First-principles data

We ran DFT (r2SCAN) on an O atom (bonded to 1 In, 1 Ga and 1 Zn at 1.80 to 2.16 Å) in amorphous InGaZnO4 (cooled at 3 K/ps) (defect-free, quenched sample 1) (remark: such values missed their lab check; a learned potential made the glass) and found that its quadrupole coupling C_Q of ¹⁷O is 4.69 MHz and its field-gradient asymmetry η is 0.69.